a shorted capacitor of wurtzite Zn0.67Mg0.33O (0001) between Ti-ended TiC(111) electrodes (8 cation planes thick, ordered alloy with zigzag chains of the rarer cation, rock-salt TiC strained to fit the film, single domain, at the interface that the polarization points toward) was studied in r²SCAN+rVV10 (remark: not checked against measurements; the electrode is strained by up to 6.1%; an interface reacted), where its areal density of O(film)–Ti(electrode) contacts equals 22.0 per nm², its minimum d(O–Ti) across the interface (film O, electrode Ti) equals 2.04 Å, its mean contact distance between the film's oxygen and the electrode's titanium atoms equals 2.06 Å, its areal density of Zn(film)–Ti(electrode) contacts equals 11.0 per nm², its minimum d(Zn–Ti) across the interface (film Zn, electrode Ti) equals 3.18 Å and its mean contact distance between the film's zinc and the electrode's titanium atoms equals 3.22 Å.